First-principles data

Within PET-OMat-S (machine-learned potential), SiTi3N2 [Amm2] is found to have a formation energy per atom of -1.0 eV per atom.

AgGaSn [R3m] was studied in r²SCAN+SOC (remark: doubtful: it includes the strain energy of another functional's geometry), where its formation energy per atom equals 0.2 eV per atom.